First-principles data

With DFT (r2SCAN), we obtain for Pt5CuP in P4/mmm (+2.4% uniaxial strain along [100], other dimensions held) a computed energy band gap of 0.00 eV.
Calculations on C₁₀H₄N₂S₂ in P2₁/c with HSE06+D3(BJ) yield a computed energy band gap of 2.56 eV.
Calculations on Cd3Be5S4Se4 in P3m1 with hybrid DFT (HSE06) yield a computed energy band gap of 1.70 eV.
With hybrid DFT (HSE06), we obtain for Ca₂HfS₂Se₂ in I4/mmm a computed energy band gap of 0.83 eV.
With hybrid DFT (HSE06), we obtain for Pr₂Fe₂O₃Se₂ in I4/mmm (remark: doubtful) a computed energy band gap of 1.05 eV.
Calculations on SrLaRu₂Ge₂ in P4mm with hybrid DFT (HSE06) yield a computed energy band gap of 0.00 eV.
Calculations on PtSeS in Pm (Pm site ordering, fraction of unlike pairs = 46%) with DFT (LDA) yield a computed energy band gap of 0.41 eV.
Calculations on Fr₂NiH₄ in I4/mmm (at a pressure of 4.5 GPa) with r2SCAN+rVV10 yield a computed energy band gap of 1.20 eV.
Calculations on molybdenum monoboride in I4₁/amd (at a pressure of 2 GPa) with hybrid DFT (HSE06) yield a computed energy band gap of 0.00 eV. Measurements on MoB (α, I41/amd) at ambient pressure find a band gap of 0 eV (metallic, no gap).
Calculations on C18H8N4O2 in C2/m (at 4 GPa) with HSE06+D3 yield a computed energy band gap of 2.53 eV.
Calculations on NaLiRu₂S₆ in C2 with hybrid DFT (HSE06) yield a computed energy band gap of 1.27 eV.
With r2SCAN-L, we obtain for Nb₆AgAu₃ in Amm2 a computed energy band gap of 0.00 eV.
With hybrid DFT (HSE06), we obtain for Rh₂Al₂Sn in P3̄m1 (in the unit cell of Rh₂In₂Sn) a computed energy band gap of 0.00 eV.
With RS-DDH, we obtain for SrMgO4 in C2 (+1.5% biaxial strain in the (100) plane) a computed energy band gap of 6.02 eV.
Calculations on VSe in Cmcm with DFT-PBEsol yield a computed energy band gap of 0.27 eV.
With TASK, we obtain for AlB₄N₅ in I4̄ (+1.5% strain applied along the [001] axis) a computed energy band gap of 4.94 eV.